Simulation summary

According to GW (G₀W₀@PBE), CaNiF6 in R-3 has a calculated smallest direct gap of 4.687 eV.
At the GGA-PBEsol level, BaCaTe$_{2}$ in P4/mmm shows a calculated smallest direct gap of 1.387 eV.
According to HSE, Ba4Sb2O in I4mm has a calculated smallest direct gap of 1.194 eV.
At the HSE level, Ba$_{2}$Ca$_{2}$P$_{2}$O in I4/mmm (with the lattice vectors of Ba$_{2}$Sr$_{2}$P$_{2}$O) shows a calculated smallest direct gap of 1.379 eV.